Computed values

Formula  Symmetry  Functional  Main component Vzz of the bromine EFG tensor [10²¹ V/m²]  Bromine quadrupole asymmetry parameter  NQR transition frequency ν(⁷⁹Br) [MHz]  Quadrupole coupling constant (QCC) of bromine-79 [MHz]
Ag2PtBr6  P-3, #147  r2SCAN+rVV10  56.14  0.42  215.8  419.1
Bi2O2BrCl3  Cm, #8  r2SCAN+rVV10  118.39  0.05  442.1  883.7